DFT results

According to RPBE, intergranular ruthenium diffusion along the Σ3(111)[11̄0] symmetrical tilt boundary in fcc copper (remark: the same calculation in r2SCAN missed its lab check) has an energy of Ru in the substitutional position above its ground-state configuration there of 0.00 eV and an energy of the Ru–vacancy complex on Cu sites above the most stable Ru configuration there of 1.01 eV.